First-principles data

An ordered monolayer of the carboxylic acid C3H6O2 (R-COOH → RCOO* + ½ H2, R = ethyl) on bare Cu(100) (4.51 molecules per nm², 2 per cell) was studied in optB88-vdW on rev-vdW-DF2 geometries (remark: this kind of calculation missed its lab check; such changes were mostly too negative; noisy by about 0.05 eV), where its change in work function on coating equals -0.80 eV.